Calculated properties

(101) face of alpha-cristobalite SiO2 with 2.4 O-bound trimethylsilyl groups and 2.4 OH groups per square nanometre, Sn atom (bonded to 4 Cl, and to O of the surface) of intact adsorbed SnCl4, at a coverage of 0.61/nm²
functional: PBEsol ΔSCF on r²SCAN+rVV10 geometries
remark: its lab check passed, but had no case like this; one of several forms of this termination; its calibration, in a metal, may not carry over; less sure, as electrons probably drifted into a level that the hole pulls down
EB(Sn 3d5/2) (adsorbate-free surface E_vac = 0, calibrated to one experimental line): 492.89 eV

hafnium(IV) oxide in Pca21, Si substituting for Hf adjacent to the O self-interstitial, charge -2, at a 3-fold site of O, C1 symmetry, further mode above the host's phonon bands: the only one, largest on an O with 3 Hf and 2 O as neighbours
functional: DFT (r2SCAN)
ν_harm: 809 cm^-1